{"compound": "orthorhombic NbPd3Au5", "space_group": "Imm2", "method": "r2SCAN meta-GGA", "remark": "doubtful", "formation energy referenced to the I4/mmm phases of NbPd8 and NbAu8 [meV per atom]": -63.59}